{"formula": "monoclinic BaBiO3", "sg": "C2/m", "xc": "rVV10", "remark": "doubtful: the gap is so narrow that the bands may be crossed or inverted", "calculated bandgap [eV]": 0.12}
{"formula": "TiSSe", "case": "As_{S} in a sheet, 1/12 substitution", "xc": "PBEsol", "work function Φ [eV]": 5.59}
{"formula": "(101)-oriented MgTi surface", "sg": "P4/nmm", "case": "13.7 Å thick", "xc": "r2SCAN", "work function Φ [eV]": 3.61}
{"formula": "Hf3NbTi2C6", "sg": "C2/m", "case": "neutral Nb_{Hf} (site 1 of 2), 24 atoms per supercell", "xc": "r2SCAN+SOC", "density of states within about 0.4 eV of the Fermi energy [states/eV per atom]": 0.221}